First-principles data

1. intermetallic Ni3Pd (I4/mmm): HSE06 elastic stiffness coefficient c13 118.2 GPa, elastic stiffness coefficient c33 207.6 GPa, elastic stiffness coefficient c44 85.96 GPa, maximum atom-resolved spin moment 1.107 μ_B, Poisson's ratio from the Hill-averaged bulk and shear moduli 0.319, longitudinal wave speed cL in a polycrystal 4.890 km/s
2. AlCdSbSe (R3m): r²SCAN elastic stiffness coefficient c13 31.93 GPa, elastic stiffness coefficient c33 100.9 GPa, elastic stiffness coefficient c44 20.28 GPa, Poisson's ratio from the Hill-averaged bulk and shear moduli 0.304, longitudinal wave speed cL in a polycrystal 4.176 km/s, shear sound speed (polycrystalline) 2.215 km/s
3. ScZn3InO6 (R3m): PBEsol elastic stiffness coefficient c13 92.14 GPa, elastic stiffness coefficient c33 211.0 GPa, elastic stiffness coefficient c44 44.33 GPa, Poisson's ratio from the Hill-averaged bulk and shear moduli 0.354, longitudinal wave speed cL in a polycrystal 6.208 km/s, shear sound speed (polycrystalline) 2.949 km/s
4. calcium bismuth bromide Ca2BiBr (R-3m): optB88-vdW elastic stiffness coefficient c13 17.04 GPa, elastic stiffness coefficient c33 37.01 GPa, elastic stiffness coefficient c44 15.14 GPa, Poisson's ratio from the Hill-averaged bulk and shear moduli 0.270, longitudinal wave speed cL in a polycrystal 3.193 km/s, shear sound speed (polycrystalline) 1.793 km/s